formula, case, functional, remark, lower bound on log10(r_uptake on Pt(111) / r_uptake on SiO2) at 250 °C, lower bound on log10(r_uptake on Pt(111) / r_uptake on SiO2) at 350 °C, upper limit of log10 of the uptake rate on Pt(111) over that on SiO2 at 250 °C, upper limit of log10 of the uptake rate on Pt(111) over that on SiO2 at 350 °C
clean Pt(111) compared with amorphous SiO2 with an OH density of 4.1 nm⁻², "initial uptake of HfCl4 after the inhibitor acetylacetone (enol) (100 Pa; a layer with a one-molecule gap in each cell wherever it stays), under 10 Pa of precursor", transition-state theory on optB88-vdW//r²SCAN+rVV10 (no better than guessing on published processes), "r2SCAN+rVV10 missed its lab check on sticking probabilities; first steps on ideal surfaces, not a film's selectivity; one patch of a glass that a learned potential made; the limits are for a further step that takes 1 s or no time; the slab has a lower form; this approach missed its lab check on selectivity; uptake on Pt(111) may be too high", -3.6, -5.6, 0.0, 0.1